Simulation summary

LaNiAs [P63/mmc, hexagonal] by r²SCAN -> centre of gravity of the occupied As 4s states with respect to the Fermi energy -11.23 eV, n(As 4p) per atom summed over filled states 3.8, centre of gravity of the occupied As 4p states with respect to the Fermi energy -3.40 eV
Rb2Ni2PuS4 [C2/m, monoclinic] by r²SCAN -> centre of gravity of the occupied Pu 5f states with respect to the Fermi energy -0.99 eV, n(S 3p) per atom summed over filled states 4.8, centre of gravity of the occupied S 3p states with respect to the Fermi energy -3.65 eV
Na2PuZr2Te6 [C2/m] by r²SCAN+rVV10 -> centre of gravity of the occupied Te 5s states with respect to the Fermi energy -11.44 eV, n(Te 5p) per atom summed over filled states 4.6, centre of gravity of the occupied Te 5p states with respect to the Fermi energy -3.03 eV
Y8Sb4AsSe3 [R-3m, rhombohedral] by r²SCAN+rVV10 -> centre of gravity of the occupied As 4s states with respect to the Fermi energy -11.43 eV, n(As 4p) per atom summed over filled states 4.0, centre of gravity of the occupied As 4p states with respect to the Fermi energy -3.30 eV, n(Se 4p) per atom summed over filled states 4.7, centre of gravity of the occupied Se 4p states with respect to the Fermi energy -4.97 eV
Y3Bi2Se [P-3m1, trigonal] by r²SCAN+rVV10 -> centre of gravity of the occupied Se 4p states with respect to the Fermi energy -5.05 eV
PuZrAs2 [R-3m] by r²SCAN -> centre of gravity of the occupied As 4s states with respect to the Fermi energy -11.25 eV, n(As 4p) per atom summed over filled states 3.6, centre of gravity of the occupied As 4p states with respect to the Fermi energy -3.33 eV
LaSn2Bi2 [Cmcm] by r²SCAN+rVV10 -> centre of gravity of the occupied Sn 5p states with respect to the Fermi energy -3.08 eV, n(Bi 6s) per atom summed over filled states 1.7, centre of gravity of the occupied Bi 6s states with respect to the Fermi energy -10.88 eV, n(Bi 6p) per atom summed over filled states 3.2, centre of gravity of the occupied Bi 6p states with respect to the Fermi energy -2.55 eV
Y6C2Bi3 [I4/mmm] by r²SCAN+rVV10 -> centre of gravity of the occupied Bi 6p states with respect to the Fermi energy -2.97 eV
Y4SnCSb [Cmcm, orthorhombic] by r²SCAN -> centre of gravity of the occupied C 2p states with respect to the Fermi energy -2.74 eV, n(Sb 5s) per atom summed over filled states 1.5, centre of gravity of the occupied Sb 5s states with respect to the Fermi energy -10.05 eV, n(Sb 5p) per atom summed over filled states 3.9, centre of gravity of the occupied Sb 5p states with respect to the Fermi energy -3.29 eV
Y4GeTe3 [I4/mmm] by r²SCAN+rVV10 -> centre of gravity of the occupied Te 5s states with respect to the Fermi energy -12.83 eV, n(Te 5p) per atom summed over filled states 4.5, centre of gravity of the occupied Te 5p states with respect to the Fermi energy -4.50 eV
Fr2TlAuCl6 [Fm-3m] by r²SCAN+rVV10 -> centre of gravity of the occupied Cl 3p states with respect to the Fermi energy -2.81 eV
Ca5LaTe6 [C2/m] by r²SCAN+rVV10 -> centre of gravity of the occupied Te 5p states with respect to the Fermi energy -3.86 eV
Y6C3Te2 [C2/m, monoclinic] by r²SCAN -> centre of gravity of the occupied Te 5p states with respect to the Fermi energy -3.70 eV
Er2Ni12As7 [P-6] by r²SCAN -> centre of gravity of the occupied As 4p states with respect to the Fermi energy -5.09 eV
Na2Mn2USe6 [C2/m, monoclinic] by r²SCAN+rVV10 -> centre of gravity of the occupied Se 4p states with respect to the Fermi energy -2.69 eV
Y8GeSe3S3 [R-3m] by r²SCAN -> centre of gravity of the occupied Se 4p states with respect to the Fermi energy -4.84 eV, n(S 3p) per atom summed over filled states 4.6, centre of gravity of the occupied S 3p states with respect to the Fermi energy -5.45 eV
Sc6C2AsS3 [C2/m, monoclinic] by r²SCAN -> centre of gravity of the occupied As 4p states with respect to the Fermi energy -3.16 eV, n(S 3p) per atom summed over filled states 4.8, centre of gravity of the occupied S 3p states with respect to the Fermi energy -4.65 eV
Cs3Tl2MgBr9 [P-3m1, trigonal] by r²SCAN+rVV10 -> centre of gravity of the occupied Br 4p states with respect to the Fermi energy -2.59 eV
La6As3Te2Se [C2/m, monoclinic] by r²SCAN+rVV10 -> centre of gravity of the occupied As 4p states with respect to the Fermi energy -2.61 eV, n(Te 5s) per atom summed over filled states 1.6, centre of gravity of the occupied Te 5s states with respect to the Fermi energy -12.00 eV, n(Te 5p) per atom summed over filled states 4.4, centre of gravity of the occupied Te 5p states with respect to the Fermi energy -3.73 eV, n(Se 4p) per atom summed over filled states 4.6
Ca2Pd4GaAs3 [P-4m2, tetragonal] by r²SCAN -> centre of gravity of the occupied As 4s states with respect to the Fermi energy -11.55 eV, n(As 4p) per atom summed over filled states 3.8, centre of gravity of the occupied As 4p states with respect to the Fermi energy -3.76 eV
MgGaBi2 [P4/mmm, tetragonal] by r²SCAN+rVV10 -> centre of gravity of the occupied Bi 6p states with respect to the Fermi energy -2.88 eV
Chevrel-phase EuMo6Se8 by r²SCAN -> centre of gravity of the occupied Se 4p states with respect to the Fermi energy -3.41 eV
Yb2MnSe4 [Fd-3m, cubic] by r²SCAN+rVV10 -> centre of gravity of the occupied Se 4p states with respect to the Fermi energy -2.02 eV
La5Pb3P [P63/mcm, hexagonal] by r²SCAN -> centre of gravity of the occupied Pb 6p states with respect to the Fermi energy -1.30 eV, n(P 3p) per atom summed over filled states 3.7, centre of gravity of the occupied P 3p states with respect to the Fermi energy -2.49 eV
Ti2PbC [P63/mmc, hexagonal] by r²SCAN -> centre of gravity of the occupied C 2p states with respect to the Fermi energy -3.80 eV
Ti2SiAs3 [P-4m2, tetragonal] by r²SCAN -> centre of gravity of the occupied As 4p states with respect to the Fermi energy -3.63 eV
Ag2SnTe3 [Fdd2, orthorhombic] by r²SCAN+rVV10 -> centre of gravity of the occupied Te 5s states with respect to the Fermi energy -11.58 eV, n(Te 5p) per atom summed over filled states 4.5, centre of gravity of the occupied Te 5p states with respect to the Fermi energy -2.97 eV
CaLa2Te3 [P-3m1, trigonal] by r²SCAN+rVV10 -> centre of gravity of the occupied Te 5p states with respect to the Fermi energy -3.94 eV
FeAlSb6 [C2/m, monoclinic] by r²SCAN+rVV10 -> centre of gravity of the occupied Sb 5p states with respect to the Fermi energy -3.07 eV
Hf2SnSb3 [P-4m2, tetragonal] by r²SCAN -> centre of gravity of the occupied Sb 5s states with respect to the Fermi energy -9.51 eV, n(Sb 5p) per atom summed over filled states 3.5, centre of gravity of the occupied Sb 5p states with respect to the Fermi energy -3.08 eV
La3GeC [Pmc21, orthorhombic] by r²SCAN -> centre of gravity of the occupied Ge 4p states with respect to the Fermi energy -1.73 eV, n(C 2p) per atom summed over filled states 3.1, centre of gravity of the occupied C 2p states with respect to the Fermi energy -1.86 eV
Ba2CrThTe7 [Pnma, orthorhombic] by r²SCAN+rVV10 -> centre of gravity of the occupied Th 5f states with respect to the Fermi energy -1.68 eV, n(Te 5s) per atom summed over filled states 1.8, centre of gravity of the occupied Te 5s states with respect to the Fermi energy -10.95 eV, n(Te 5p) per atom summed over filled states 4.6, centre of gravity of the occupied Te 5p states with respect to the Fermi energy -2.51 eV